formula  case  method  vacuum work function [eV]
Ta<sub>4</sub>N<sub>5</sub>  (100) slab, about 14 Å thick, with O for the outermost N  optPBE-vdW  3.41